Relaxed structures from a DFT study of Mn on Hf's site in HfSiO4 (I41/amd)

They can include metastable forms and reference structures, such as a clean host or a free molecule. Learned potentials proposed many of the starting structures, and made any amorphous part.

A periodic cell (Hf29MnO120Si30, net moment 3 μB), relaxed in HSE06:
180
Lattice="9.8718 3.2906 8.9562 3.2906 -9.8718 -8.9562 -3.2906 9.8718 -8.9562" pbc="T T T"
O 0.001 0.353 -16.59
Si 0 1.645 -15.662
O 1.223 -1.7 -15.23
O 1.206 1.646 -14.549
Hf 3.264 1.644 -14.182
O 3.296 -0.441 -13.761
O 0 3.74 -13.093
Si 3.293 -1.656 -12.684
Hf 0 1.645 -12.695
O 2.084 -4.992 -12.283
O 2.083 1.638 -12.257
O 4.506 1.638 -12.269
O 2.084 -1.675 -11.604
O 4.501 -1.67 -11.602
Si 3.294 -5.034 -11.204
Si 3.298 1.626 -11.188
Hf 0.008 4.943 -11.197
O -0.001 0.427 -10.782
O 6.586 0.435 -10.781
O 0.001 2.863 -10.782
O 6.587 2.854 -10.783
O 3.293 -6.309 -10.16
O 3.292 -3.837 -10.114
O 3.297 0.409 -10.114
O 3.309 2.842 -10.111
Hf 3.288 -1.697 -9.702
Si 0 1.645 -9.719
Si 6.591 1.645 -9.701
Hf 3.318 4.928 -9.691
O 1.202 -1.666 -9.295
O 5.37 -1.657 -9.287
O 1.231 4.943 -9.291
O 5.461 4.932 -9.287
O -1.202 4.956 -9.295
O 5.363 -4.945 -8.624
O 1.212 1.643 -8.639
O 5.378 1.641 -8.623
O 7.8 1.654 -8.624
O -1.215 8.244 -8.623
Hf 3.29 -5.006 -8.173
Si 6.581 -1.645 -8.207
Hf 3.302 1.626 -8.216
Si 0.012 4.949 -8.221
Si 6.72 4.932 -8.236
O 3.29 -2.872 -7.809
O 3.287 -0.45 -7.8
O 3.312 3.72 -7.803
O 3.316 6.141 -7.803
O 3.29 -6.935 -7.634
O 0.005 3.732 -7.152
O 6.585 -2.857 -7.129
O 6.577 -0.434 -7.129
O 6.657 3.725 -7.147
O 6.654 6.14 -7.146
O 0.012 6.156 -7.138
Hf 0 1.645 -6.775
Hf 6.571 -4.94 -6.716
Si 3.288 -1.666 -6.725
Hf 6.591 1.649 -6.716
Si 3.312 4.931 -6.722
Hf -0.008 8.239 -6.721
O 2.068 -4.881 -6.274
O 4.512 -4.882 -6.273
O 2.075 1.643 -6.313
O 4.501 1.644 -6.301
O 8.65 1.591 -6.273
O 2.079 8.227 -6.306
O 4.502 8.226 -6.306
O 2.092 4.938 -5.652
O 2.074 -1.659 -5.647
O 4.496 -1.65 -5.639
O 8.666 -1.641 -5.639
O 4.52 4.928 -5.645
O 8.666 4.935 -5.593
Si 3.29 -4.919 -5.213
Hf 6.581 -1.645 -5.224
Si 3.285 1.646 -5.231
Si 9.873 1.628 -5.213
Hf 6.608 4.937 -5.225
Hf 0.006 4.955 -5.243
Si 3.291 8.227 -5.228
O -0.002 0.428 -4.854
O 0.002 2.863 -4.854
O 6.593 -6.148 -4.807
O 6.6 -3.722 -4.797
O 6.563 0.432 -4.797
O 6.569 2.857 -4.807
O 0.014 7.006 -4.804
O 6.576 7.022 -4.805
O 3.291 -3.714 -4.125
O 9.898 -3.733 -4.142
O 3.265 0.443 -4.142
O 9.871 0.423 -4.125
O 9.872 2.841 -4.137
O 3.267 2.852 -4.144
O 3.294 7.015 -4.149
O 3.288 9.438 -4.149
Si 0 1.645 -3.829
Si 6.589 -4.938 -3.728
Hf 3.289 -1.643 -3.731
Hf 9.874 -1.648 -3.731
Si 6.574 1.648 -3.728
Hf 3.298 4.938 -3.736
Si 6.579 8.237 -3.728
O 1.206 -1.589 -3.326
O 5.368 -1.643 -3.314
O 7.794 -1.647 -3.314
O 1.214 4.882 -3.327
O 5.366 4.943 -3.313
O 7.789 4.943 -3.301
O 1.165 1.645 -2.677
O 5.385 -4.939 -2.645
O 7.802 -4.944 -2.641
O 7.778 1.649 -2.645
O 5.361 1.653 -2.641
O 5.37 8.252 -2.646
O 7.788 8.256 -2.648
Hf 9.856 -4.94 -2.224
Si 6.581 -1.645 -2.237
Hf 3.306 1.649 -2.224
Hf 9.864 1.638 -2.241
Si 6.574 4.955 -2.232
Hf 3.291 8.227 -2.235
O 9.877 -2.864 -1.826
O 3.287 -2.846 -1.821
O 3.285 -0.427 -1.826
O 9.875 -0.444 -1.821
O 3.285 3.727 -1.827
O 3.286 6.147 -1.825
O 6.592 -2.86 -1.16
O 6.571 -0.431 -1.16
Mn 0 1.645 -1.178
O 6.563 3.739 -1.155
O 6.575 6.173 -1.158
O 6.58 10.418 -1.158
Si 9.877 -1.655 -0.743
Si 3.285 -1.636 -0.743
Hf 6.554 1.653 -0.734
Si 3.281 4.936 -0.745
Hf 6.584 8.278 -0.746
O 11.208 -4.938 -0.397
O 1.954 1.647 -0.397
O 4.411 1.65 -0.331
O 8.641 1.638 -0.335
O 4.502 8.238 -0.331
O 8.662 -1.652 0.33
O 11.087 -1.662 0.333
O 4.5 -1.639 0.33
O 4.494 4.94 0.333
O 8.66 4.938 0.317
Hf 6.581 -1.645 0.744
Si 3.152 1.649 0.72
Si 9.86 1.632 0.735
Hf 6.57 4.955 0.74
Hf 6.582 11.587 0.783
O 6.582 9.454 1.147
O 6.556 0.441 1.153
O 6.56 2.861 1.153
O 6.585 7.032 1.156
O 3.217 0.441 1.81
O 9.86 0.426 1.818
O 9.867 2.849 1.804
O 3.215 2.857 1.809
Hf 9.88 -1.658 2.236
Si 6.56 1.651 2.234
Si 6.583 8.247 2.231
O 7.797 4.938 2.643
O 5.371 4.937 2.655
O 7.78 1.644 3.304
O 5.351 1.653 3.311
O 7.798 8.24 3.309
Hf 9.866 1.626 3.713
Si 6.587 4.935 3.725
O 9.857 -0.424 4.152
O 6.604 3.729 4.812
Hf 6.574 1.643 5.22
O 8.658 1.699 5.629
O 8.707 4.936 6.279
Si 9.868 1.743 6.708
O 9.87 3.019 7.752

A periodic cell (Hf29MnO120Si30, charge +1, net moment 4 μB), relaxed in HSE06:
180
Lattice="9.8718 3.2906 8.9562 3.2906 -9.8718 -8.9562 -3.2906 9.8718 -8.9562" pbc="T T T"
O 0.006 0.479 -16.723
Si 0.005 1.645 -15.568
O 1.21 -1.622 -15.262
O 1.224 1.644 -14.549
Hf 3.314 1.64 -14.156
O 3.298 -0.443 -13.752
O -0.002 3.722 -13.094
Si 3.288 -1.661 -12.682
Hf 0.001 1.646 -12.633
O 2.082 -5.024 -12.261
O 2.09 1.642 -12.252
O 4.516 1.644 -12.264
O 2.078 -1.667 -11.603
O 4.498 -1.671 -11.601
Si 3.289 -5.082 -11.17
Si 3.306 1.636 -11.183
Hf 0.001 4.95 -11.194
O 0 0.432 -10.772
O 6.591 0.44 -10.784
O 0 2.861 -10.772
O 6.594 2.868 -10.775
O 3.277 -6.302 -10.071
O 3.289 -3.829 -10.116
O 3.302 0.417 -10.113
O 3.313 2.853 -10.109
Hf 3.286 -1.674 -9.716
Si 0 1.646 -9.699
Si 6.592 1.649 -9.703
Hf 3.299 4.934 -9.685
O 1.201 -1.67 -9.299
O 5.368 -1.655 -9.288
O 1.222 4.948 -9.29
O 5.478 4.934 -9.294
O -1.208 4.96 -9.298
Mn 3.321 -8.227 -9.248
O 5.36 -4.95 -8.622
O 1.217 1.646 -8.632
O 5.382 1.647 -8.626
O 7.803 1.65 -8.625
O -1.213 8.243 -8.625
Hf 3.286 -4.916 -8.221
Si 6.581 -1.646 -8.21
Hf 3.303 1.634 -8.212
Si 0.003 4.949 -8.218
Si 6.697 4.935 -8.217
O 3.295 -7.062 -7.767
O 3.287 -2.866 -7.808
O 3.286 -0.448 -7.805
O 3.309 3.728 -7.801
O 3.31 6.143 -7.804
O 0 3.732 -7.154
O 6.579 -2.859 -7.133
O 6.588 -0.433 -7.133
O 6.655 3.726 -7.14
O 6.651 6.145 -7.14
O -0.001 6.156 -7.135
Hf 0.004 1.644 -6.759
Hf 6.577 -4.935 -6.716
Si 3.29 -1.652 -6.722
Hf 6.588 1.645 -6.719
Si 3.299 4.937 -6.719
Hf 0.004 8.227 -6.715
O 2.083 -4.958 -6.309
O 4.493 -4.959 -6.306
O 2.09 1.645 -6.314
O 4.512 1.647 -6.318
O 8.672 1.669 -6.308
O 2.08 8.223 -6.301
O 4.502 8.224 -6.303
O 2.079 -1.66 -5.644
O 4.503 -1.655 -5.648
O 8.664 -1.643 -5.643
O 2.085 4.943 -5.643
O 4.513 4.94 -5.648
O 8.657 4.936 -5.594
Si 3.287 -4.941 -5.22
Hf 6.58 -1.643 -5.224
Si 3.305 1.647 -5.238
Si 9.876 1.653 -5.219
Hf 0.003 4.936 -5.23
Hf 6.565 4.938 -5.209
Si 3.292 8.222 -5.223
O 0.019 0.431 -4.876
O 0.018 2.857 -4.875
O 6.588 -6.151 -4.799
O 6.576 -3.727 -4.806
O 6.581 0.438 -4.809
O 6.569 2.861 -4.807
O -0.006 7.002 -4.803
O 6.575 7.022 -4.805
O 3.315 0.433 -4.164
O 3.315 2.86 -4.163
O 3.286 -3.725 -4.149
O 9.868 -3.731 -4.149
O 9.873 0.435 -4.15
O 9.872 2.861 -4.137
O 3.289 7.012 -4.143
O 3.294 9.436 -4.145
Si 0.093 1.644 -3.824
Si 6.571 -4.936 -3.729
Hf 3.288 -1.638 -3.733
Hf 9.878 -1.643 -3.733
Si 6.567 1.648 -3.727
Hf 3.28 4.932 -3.726
Si 6.58 8.238 -3.731
O 7.796 -1.652 -3.317
O 1.211 -1.565 -3.306
O 5.37 -1.644 -3.318
O 1.205 4.856 -3.305
O 5.361 4.941 -3.313
O 7.785 4.94 -3.3
O 1.245 1.645 -2.759
O 5.372 -4.938 -2.643
O 7.787 -4.936 -2.643
O 5.355 1.647 -2.645
O 7.777 1.65 -2.648
O 5.372 8.249 -2.648
O 7.789 8.244 -2.65
Hf 3.26 1.646 -2.263
Hf 9.815 -4.938 -2.245
Si 6.581 -1.647 -2.24
Hf 9.858 1.634 -2.236
Si 6.568 4.946 -2.23
Hf 3.29 8.222 -2.234
O 9.876 -2.875 -1.82
O 3.29 -2.844 -1.829
O 3.281 -0.42 -1.823
O 9.871 -0.45 -1.833
O 3.275 3.715 -1.821
O 3.285 6.141 -1.822
O 6.591 -2.861 -1.162
O 6.571 -0.434 -1.161
O 6.56 3.733 -1.154
O 6.571 6.164 -1.159
O 6.587 10.408 -1.16
Hf 6.582 8.253 -0.761
Si 9.871 -1.656 -0.748
Si 3.289 -1.633 -0.748
Hf 6.546 1.647 -0.744
Si 3.282 4.928 -0.745
O 11.251 -4.937 -0.338
O 1.928 1.645 -0.281
O 4.394 1.646 -0.341
O 8.641 1.632 -0.338
O 4.503 8.236 -0.333
O 8.661 -1.651 0.331
O 11.083 -1.655 0.329
O 4.5 -1.641 0.332
O 4.491 4.933 0.336
O 8.656 4.936 0.324
Hf 6.58 -1.643 0.743
Si 9.859 1.631 0.735
Hf 6.571 4.944 0.741
Hf 6.585 11.496 0.736
Si 3.207 1.646 0.762
O 6.556 0.438 1.155
O 6.559 2.855 1.156
O 6.585 7.026 1.152
O 6.585 9.445 1.151
O 3.251 0.435 1.837
O 9.868 0.424 1.819
O 9.867 2.848 1.8
O 3.247 2.855 1.837
Hf 9.869 -1.647 2.237
Si 6.576 1.646 2.237
Si 6.584 8.23 2.235
O 7.792 4.935 2.643
O 5.365 4.936 2.653
O 5.371 1.648 3.321
O 7.792 1.641 3.313
O 7.795 8.236 3.315
Hf 9.875 1.643 3.724
Si 6.583 4.934 3.718
O 9.876 -0.423 4.15
O 6.578 3.728 4.809
Hf 6.599 1.637 5.229
O 8.67 1.728 5.651
O 8.583 4.932 6.053
Si 9.878 1.789 6.742
O 9.863 3.008 7.841

A periodic cell (Hf29MnO120Si30, charge +2, net moment 5 μB), relaxed in HSE06:
180
Lattice="9.8718 3.2906 8.9562 3.2906 -9.8718 -8.9562 -3.2906 9.8718 -8.9562" pbc="T T T"
O -0.001 0.471 -16.842
Si -0.003 1.581 -15.616
O 1.21 -1.646 -15.225
O 1.212 1.595 -14.584
Hf 3.301 1.647 -14.172
O 3.301 -0.439 -13.763
O -0.013 3.718 -13.105
Si 3.296 -1.652 -12.685
Hf 0 1.645 -12.649
O 2.081 -5.02 -12.255
O 4.51 1.648 -12.268
O 2.083 1.652 -12.267
O 2.087 -1.66 -11.606
O 4.504 -1.657 -11.602
Si 3.289 -5.057 -11.171
Si 3.298 1.645 -11.192
Hf 0.005 4.957 -11.191
O 0.002 0.439 -10.774
O 6.615 0.452 -10.777
O -0.011 2.87 -10.778
O 6.628 2.878 -10.768
O 3.29 -6.288 -10.067
O 3.289 -3.819 -10.111
O 3.296 0.428 -10.12
O 3.307 2.859 -10.114
Hf 3.298 -1.655 -9.722
Si -0.001 1.655 -9.706
Si 6.617 1.66 -9.694
Hf 3.293 4.937 -9.684
Mn 3.289 -8.064 -9.283
O 1.214 -1.664 -9.302
O 5.381 -1.642 -9.294
O 5.464 4.935 -9.292
O -1.22 4.969 -9.29
O 1.211 4.954 -9.29
O 5.359 -4.942 -8.626
O 1.214 1.658 -8.635
O 5.396 1.651 -8.626
O 7.826 1.701 -8.602
O -1.238 8.286 -8.605
Hf 3.288 -4.881 -8.198
Si 6.59 -1.634 -8.21
Hf 3.304 1.644 -8.221
Si 6.677 4.95 -8.208
Si -0.003 4.956 -8.212
O 3.289 -7.049 -7.751
O 3.3 -2.848 -7.816
O 3.304 -0.433 -7.812
O 3.299 3.73 -7.801
O 3.305 6.143 -7.797
O 6.583 -2.849 -7.137
O 6.601 -0.42 -7.136
O -0.002 3.739 -7.144
O 6.637 3.735 -7.136
O -0.012 6.166 -7.134
O 6.627 6.15 -7.12
Hf 0.002 1.646 -6.772
Hf 6.576 -4.927 -6.719
Si 3.302 -1.635 -6.729
Hf 6.572 1.658 -6.713
Si 3.294 4.935 -6.715
Hf 0.019 8.242 -6.713
O 2.081 -4.939 -6.309
O 4.49 -4.942 -6.307
O 2.081 1.636 -6.312
O 8.673 1.648 -6.267
O 4.506 1.667 -6.315
O 2.082 8.226 -6.303
O 4.503 8.229 -6.303
O 2.087 -1.653 -5.663
O 4.512 -1.651 -5.652
O 8.668 -1.657 -5.644
O 2.08 4.943 -5.637
O 4.504 4.928 -5.637
O 8.654 4.886 -5.628
Si 3.284 -4.938 -5.219
Hf 6.584 -1.643 -5.226
Si 3.295 1.639 -5.238
Si 9.878 1.639 -5.176
Hf 0.003 4.947 -5.226
Hf 6.565 4.943 -5.213
Si 3.294 8.227 -5.223
O -0.001 0.418 -4.891
O 6.575 -6.148 -4.806
O 6.575 -3.724 -4.81
O 6.583 0.438 -4.807
O -0.001 2.855 -4.85
O 6.574 2.862 -4.807
O 0.006 7.004 -4.799
O 6.58 7.03 -4.787
O 3.352 0.429 -4.162
O 3.285 -3.725 -4.144
O 9.892 -3.748 -4.143
O 9.88 0.419 -4.124
O 3.269 2.844 -4.143
O 9.877 2.854 -4.117
O 3.298 7.018 -4.14
O 3.293 9.437 -4.143
Si -0.002 1.617 -3.841
Si 6.563 -4.935 -3.733
Hf 9.875 -1.655 -3.72
Hf 3.298 -1.64 -3.745
Si 6.595 1.648 -3.733
Hf 3.281 4.944 -3.724
Si 6.582 8.26 -3.73
O 1.22 -1.533 -3.365
O 7.795 -1.657 -3.318
O 5.368 -1.644 -3.315
O 1.207 4.859 -3.297
O 5.361 4.934 -3.312
O 7.787 4.942 -3.31
O 1.285 1.665 -2.843
O 5.363 -4.933 -2.646
O 7.774 -4.932 -2.644
O 7.795 1.648 -2.648
O 5.383 1.654 -2.644
O 5.385 8.287 -2.63
O 7.779 8.286 -2.63
Hf 3.356 1.649 -2.252
Hf 9.8 -4.943 -2.249
Si 6.581 -1.649 -2.24
Hf 9.874 1.634 -2.224
Si 6.573 4.936 -2.239
Hf 3.29 8.237 -2.234
O 9.871 -2.875 -1.823
O 3.263 -2.831 -1.824
O 9.876 -0.452 -1.822
O 3.25 -0.406 -1.816
O 3.284 3.72 -1.823
O 3.291 6.15 -1.823
O -0.001 0.25 -1.69
O 6.586 -2.86 -1.158
O 6.572 -0.434 -1.166
O 6.57 3.731 -1.155
O 6.575 6.164 -1.168
O 6.584 10.758 -1.117
Hf 6.584 8.193 -0.768
Si 9.873 -1.662 -0.744
Si 3.263 -1.624 -0.74
Hf 6.571 1.641 -0.738
Si 3.283 4.936 -0.746
O 11.233 -4.882 -0.318
O 4.401 1.648 -0.341
O 8.65 1.633 -0.341
O 1.924 1.701 -0.321
O 4.52 8.249 -0.329
O 8.662 -1.656 0.334
O 11.089 -1.667 0.331
O 4.484 -1.638 0.331
O 4.494 4.938 0.331
O 8.655 4.943 0.323
Hf 6.578 -1.649 0.738
Si 9.871 1.633 0.725
Si 3.19 1.663 0.745
Hf 6.57 4.921 0.749
Hf 6.586 11.433 0.87
O 6.555 0.43 1.142
O 6.591 7.007 1.144
O 6.585 9.412 1.139
O 6.552 2.845 1.15
O 3.232 0.446 1.816
O 9.875 0.424 1.804
O 3.238 2.865 1.828
O 9.872 2.85 1.786
Hf 9.865 -1.647 2.238
Si 6.563 1.633 2.229
Si 6.587 8.196 2.24
O 5.364 4.944 2.644
O 7.789 4.915 2.647
O 5.355 1.628 3.307
O 7.781 1.631 3.293
O 7.797 8.228 3.315
Hf 9.872 1.638 3.676
Si 6.574 4.916 3.72
O 9.875 -0.414 4.142
O 6.517 3.709 4.797
Hf 6.58 1.641 5.215
O 8.657 1.755 5.591
O 8.581 4.955 6.112
Si 9.874 1.941 6.627

A periodic cell (Hf29MnO120Si30, charge +1, net moment 4 μB), relaxed in HSE06:
180
Lattice="9.8718 3.2906 8.9562 3.2906 -9.8718 -8.9562 -3.2906 9.8718 -8.9562" pbc="T T T"
O -0.004 0.488 -16.733
Si -0.004 1.65 -15.575
O 1.208 -1.615 -15.272
O 1.216 1.65 -14.556
Hf 3.307 1.651 -14.173
O 3.298 -0.432 -13.768
O 0.001 3.726 -13.1
Si 3.293 -1.648 -12.693
Hf -0.001 1.651 -12.639
O 2.08 -5.009 -12.269
O 2.088 1.649 -12.262
O 4.512 1.647 -12.276
O 2.083 -1.654 -11.612
O 4.501 -1.659 -11.611
Si 3.283 -5.069 -11.175
Si 3.305 1.643 -11.193
Hf 0.015 4.954 -11.199
O 0 0.437 -10.778
O 6.588 0.448 -10.784
O 0.001 2.866 -10.778
O 6.597 2.874 -10.784
O 3.291 -6.281 -10.067
O 3.284 -3.814 -10.123
O 3.302 0.425 -10.121
O 3.313 2.856 -10.116
Hf 3.291 -1.664 -9.723
Si 0 1.652 -9.706
Si 6.591 1.661 -9.708
Hf 3.328 4.941 -9.706
Mn 3.261 -8.211 -9.256
O 1.209 -1.66 -9.303
O 5.37 -1.648 -9.296
O 5.478 4.941 -9.303
O -1.2 4.968 -9.305
O 1.233 4.958 -9.301
O 5.361 -4.934 -8.633
O 1.217 1.652 -8.639
O 5.383 1.656 -8.626
O 7.804 1.67 -8.63
O -1.211 8.242 -8.632
Hf 3.286 -4.907 -8.227
Si 6.583 -1.637 -8.217
Hf 3.301 1.644 -8.222
Si 6.665 4.944 -8.2
Si 0.015 4.957 -8.228
O 3.287 -7.053 -7.772
O 3.287 -2.857 -7.813
O 3.293 -0.438 -7.809
O 3.309 3.731 -7.806
O 3.319 6.149 -7.804
O 0.007 3.74 -7.163
O 6.578 -2.85 -7.14
O 6.584 -0.424 -7.14
O 6.626 3.734 -7.125
O 0.005 6.164 -7.144
O 6.619 6.153 -7.123
Hf -0.003 1.652 -6.765
Hf 6.575 -4.928 -6.726
Si 3.291 -1.643 -6.728
Hf 6.586 1.653 -6.722
Si 3.295 4.939 -6.724
Hf 0.003 8.236 -6.726
O 2.082 -4.953 -6.312
O 4.492 -4.953 -6.315
O 2.08 1.638 -6.32
O 4.507 1.661 -6.308
O 8.67 1.675 -6.313
O 2.08 8.236 -6.309
O 4.502 8.237 -6.306
O 4.503 -1.65 -5.653
O 8.661 -1.628 -5.655
O 2.08 -1.647 -5.648
O 2.079 4.948 -5.648
O 4.498 4.929 -5.636
O 8.648 4.943 -5.599
Si 3.288 -4.938 -5.226
Hf 6.583 -1.642 -5.231
Si 3.287 1.635 -5.244
Si 9.876 1.657 -5.226
Hf 6.559 4.948 -5.206
Hf -0.003 4.95 -5.239
Si 3.29 8.238 -5.229
O -0.012 0.443 -4.874
O -0.02 2.869 -4.886
O 6.595 -6.144 -4.814
O 6.584 -3.722 -4.816
O 6.587 0.443 -4.813
O 6.577 2.867 -4.805
O -0.005 7.014 -4.812
O 6.572 7.031 -4.801
O 3.29 -3.721 -4.156
O 9.85 -3.717 -4.17
O 3.326 0.433 -4.159
O 9.877 0.441 -4.155
O 3.289 7.024 -4.151
O 3.257 2.845 -4.149
O 9.873 2.866 -4.144
O 3.292 9.447 -4.148
Si -0.091 1.662 -3.829
Si 6.597 -4.932 -3.734
Hf 3.289 -1.642 -3.741
Hf 9.875 -1.646 -3.739
Si 6.593 1.653 -3.736
Hf 3.271 4.954 -3.731
Si 6.584 8.251 -3.732
O 5.369 -1.636 -3.322
O 7.794 -1.64 -3.324
O 1.211 -1.547 -3.313
O 1.201 4.867 -3.31
O 5.355 4.941 -3.314
O 7.781 4.947 -3.303
O 1.298 1.769 -2.917
O 5.387 -4.934 -2.655
O 7.809 -4.93 -2.651
O 5.376 1.658 -2.651
O 5.375 8.261 -2.651
O 7.795 8.256 -2.653
O 7.791 1.654 -2.648
Hf 9.907 -4.93 -2.27
Hf 3.349 1.648 -2.252
Si 6.583 -1.638 -2.246
Hf 9.872 1.639 -2.244
Si 6.565 4.952 -2.233
Hf 3.293 8.239 -2.24
O 9.882 -2.863 -1.828
O 3.293 -2.834 -1.839
O 3.28 -0.408 -1.825
O 9.873 -0.439 -1.834
O 3.286 3.721 -1.828
O 3.282 6.149 -1.834
O 6.593 -2.849 -1.165
O 6.571 -0.422 -1.169
O 6.561 3.736 -1.158
O 6.569 6.171 -1.164
O 6.584 10.421 -1.166
Si 3.291 -1.629 -0.754
Si 9.873 -1.65 -0.754
Si 3.282 4.938 -0.754
Hf 6.587 8.263 -0.767
Hf 6.574 1.654 -0.734
O 11.235 -4.926 -0.286
O 8.651 1.641 -0.34
O 1.912 1.654 -0.346
O 4.396 1.653 -0.344
O 4.506 8.245 -0.338
O 11.083 -1.652 0.328
O 4.502 -1.631 0.324
O 8.662 -1.642 0.326
O 4.491 4.942 0.324
O 8.656 4.942 0.318
Hf 6.583 -1.641 0.737
Si 9.869 1.64 0.733
Si 3.176 1.654 0.732
Hf 6.569 4.955 0.738
Hf 6.588 11.506 0.728
O 6.564 0.444 1.146
O 6.564 2.86 1.149
O 6.587 7.037 1.144
O 6.586 9.456 1.142
O 3.221 0.444 1.81
O 9.873 0.434 1.816
O 3.218 2.862 1.809
O 9.872 2.857 1.798
Hf 9.868 -1.637 2.236
Si 6.574 1.651 2.231
Si 6.583 8.241 2.227
O 5.361 4.942 2.631
O 7.783 4.943 2.636
O 5.359 1.647 3.302
O 7.788 1.645 3.308
O 7.794 8.249 3.305
Hf 9.871 1.657 3.721
Si 6.568 4.941 3.712
O 9.879 -0.412 4.147
O 6.555 3.727 4.786
Hf 6.593 1.657 5.223
O 8.668 1.73 5.645
O 8.628 4.936 6.191
Si 9.876 1.8 6.734
O 9.895 3.026 7.825

A periodic cell (Hf29MnO120Si30, net moment 3 μB), relaxed in HSE06:
180
Lattice="9.8718 3.2906 8.9562 3.2906 -9.8718 -8.9562 -3.2906 9.8718 -8.9562" pbc="T T T"
O 0.001 0.479 -16.73
Si 0.001 1.645 -15.578
O 1.208 -1.623 -15.263
O 1.219 1.642 -14.554
Hf 3.311 1.639 -14.164
O 3.294 -0.447 -13.756
O 0.003 3.719 -13.094
Si 3.286 -1.667 -12.685
Hf 0.001 1.645 -12.632
O 2.081 -5.013 -12.26
O 2.088 1.639 -12.255
O 4.512 1.632 -12.269
O 2.076 -1.667 -11.604
O 4.496 -1.671 -11.604
Si 3.288 -5.075 -11.171
Si 3.305 1.632 -11.186
Hf 0.02 4.946 -11.191
O -0.001 0.432 -10.768
O 6.589 0.435 -10.781
O 0.003 2.857 -10.768
O 6.599 2.86 -10.784
O 3.29 -6.273 -10.054
O 3.288 -3.817 -10.12
O 3.299 0.414 -10.116
O 3.312 2.847 -10.112
Hf 3.284 -1.673 -9.717
Si 0.001 1.645 -9.688
Si 6.592 1.65 -9.708
Hf 3.343 4.933 -9.705
Mn 3.292 -8.228 -9.273
O 1.198 -1.664 -9.296
O 5.368 -1.657 -9.291
O 1.238 4.942 -9.293
O 5.484 4.936 -9.293
O -1.196 4.953 -9.296
O 5.364 -4.942 -8.625
O 1.219 1.643 -8.625
O 5.381 1.648 -8.63
O 7.801 1.65 -8.625
O -1.208 8.231 -8.624
Hf 3.288 -4.921 -8.228
Si 6.582 -1.646 -8.214
Hf 3.299 1.637 -8.211
Si 0.02 4.943 -8.219
Si 6.68 4.939 -8.203
O 3.291 -7.062 -7.774
O 3.284 -2.867 -7.81
O 3.288 -0.45 -7.806
O 3.321 3.728 -7.803
O 3.317 6.146 -7.805
O 6.58 -2.859 -7.138
O 6.584 -0.433 -7.138
O 0.009 3.728 -7.15
O 6.638 3.729 -7.125
O 6.636 6.149 -7.124
O 0.009 6.151 -7.138
Hf 6.58 -4.939 -6.72
Si 3.289 -1.654 -6.723
Hf 0.001 1.645 -6.712
Hf 6.585 1.647 -6.72
Si 3.302 4.938 -6.723
Hf 0.004 8.218 -6.715
O 2.085 -4.96 -6.307
O 4.494 -4.962 -6.309
O 2.096 1.645 -6.314
O 4.514 1.644 -6.326
O 8.671 1.67 -6.309
O 2.081 8.223 -6.302
O 4.503 8.229 -6.302
O 4.505 -1.665 -5.654
O 8.659 -1.628 -5.654
O 2.08 -1.658 -5.644
O 2.088 4.941 -5.646
O 4.513 4.95 -5.647
O 8.655 4.937 -5.597
Si 3.291 -4.942 -5.22
Hf 6.582 -1.646 -5.227
Si 3.309 1.645 -5.238
Si 9.874 1.65 -5.22
Hf 0.003 4.908 -5.226
Hf 6.563 4.941 -5.208
Si 3.292 8.226 -5.223
O 0.002 0.439 -4.858
O 0 2.85 -4.858
O 6.596 -6.153 -4.804
O 6.587 -3.731 -4.812
O 6.578 0.439 -4.812
O 6.569 2.861 -4.804
O -0.007 6.996 -4.806
O 6.581 7.027 -4.799
O 9.819 -3.715 -4.178
O 3.346 0.423 -4.178
O 3.346 2.867 -4.177
O 3.293 -3.726 -4.15
O 9.872 0.434 -4.15
O 9.871 2.86 -4.138
O 3.291 7.014 -4.145
O 3.292 9.437 -4.145
Si 6.603 -4.939 -3.726
Hf 9.877 -1.656 -3.735
Hf 3.288 -1.636 -3.735
Si 0.001 1.645 -3.745
Si 6.562 1.647 -3.726
Hf 3.279 4.927 -3.73
Si 6.588 8.247 -3.729
O 5.371 -1.65 -3.322
O 1.212 -1.57 -3.304
O 7.794 -1.642 -3.322
O 1.205 4.862 -3.305
O 5.363 4.947 -3.313
O 7.786 4.94 -3.299
O 1.293 1.645 -2.817
O 5.388 -4.94 -2.651
O 7.777 1.648 -2.651
O 7.809 -4.937 -2.642
O 5.355 1.645 -2.642
O 7.798 8.247 -2.648
O 5.378 8.251 -2.648
Hf 9.943 -4.937 -2.278
Hf 3.222 1.645 -2.278
Si 6.582 -1.646 -2.244
Hf 9.854 1.633 -2.235
Si 6.569 4.947 -2.23
Hf 3.292 8.226 -2.239
O 9.882 -2.865 -1.827
O 3.296 -2.849 -1.828
O 3.283 -0.427 -1.827
O 9.868 -0.443 -1.828
O 3.275 3.72 -1.828
O 3.286 6.145 -1.825
O 6.594 -2.857 -1.164
O 6.571 -0.435 -1.164
O 6.562 3.733 -1.156
O 6.575 6.166 -1.16
O 6.587 10.397 -1.164
Si 9.873 -1.655 -0.75
Si 3.292 -1.637 -0.75
Si 3.282 4.93 -0.751
Hf 6.59 8.253 -0.76
Hf 6.531 1.647 -0.749
O 11.246 -4.935 -0.291
O 1.918 1.643 -0.291
O 4.39 1.643 -0.337
O 8.636 1.638 -0.337
O 4.506 8.236 -0.335
O 8.662 -1.651 0.33
O 11.082 -1.651 0.332
O 4.502 -1.641 0.33
O 4.493 4.932 0.326
O 8.655 4.937 0.331
Hf 6.582 -1.646 0.74
Si 9.854 1.637 0.737
Hf 6.575 4.943 0.746
Hf 6.586 11.5 0.729
Si 3.194 1.641 0.753
O 6.59 9.446 1.146
O 6.557 0.434 1.151
O 6.553 2.851 1.153
O 6.586 7.029 1.15
O 3.238 0.43 1.832
O 9.866 0.429 1.818
O 3.236 2.851 1.831
O 9.866 2.852 1.806
Hf 9.87 -1.639 2.241
Si 6.572 1.642 2.233
Si 6.585 8.233 2.233
O 5.36 4.936 2.63
O 7.778 4.935 2.642
O 5.361 1.63 3.309
O 7.786 1.639 3.31
O 7.794 8.238 3.312
Hf 9.871 1.672 3.731
Si 6.565 4.934 3.718
O 9.881 -0.416 4.15
O 6.528 3.712 4.779
Hf 6.595 1.652 5.226
O 8.669 1.718 5.651
O 8.581 4.934 6.139
Si 9.877 1.783 6.741
O 9.875 2.981 7.858
